NbOI2-type TaOClBr monolayer, Cl/Br bridge-ordered, metals dimerized across Cl, relaxed from a polar start by r2SCAN+rVV10 (remark: this method missed its lab check; it has no polar well; another form is lower than the polar one) => metal off-centering along the M–O chain direction 0.000 Å